Compound, Symmetry, Case, Method, Remark, Electron effective mass m* [mₑ], experiment
antifluorite Li₂S, -, -, DFT-PBE, -, 0.40, -
diamond (C), -, +1.6% biaxial strain in the (001) plane, SCC-DFTB (tight binding), -, 0.39, "unstrained C (diamond, Fd-3m): electron mass 0.386 m_e (single crystal, conductivity, time-resolved cyclotron resonance)"
GaAlN2, R-3m, -, DFT (r2SCAN), -, 0.33, -
B1 SrSe, -, "+1.5% uniaxial strain along [001], other dimensions held", MS2, doubtful, 0.40, -
Mg2STe, P-4m2, -, DFT-PBE, -, 0.25, -
Al2PAs, P-4m2, "+2% biaxial strain in the (001) plane, other dimensions held", PBE+D3(BJ), -, 0.30, -
NiHfGe, #216, -3.6% biaxial strain in the (001) plane, WC, -, 0.67, -
ordered Mg₀.₅Zn₀.₅S₀.₅Se₀.₅, #156, at 3 GPa, revPBE, -, 0.19, -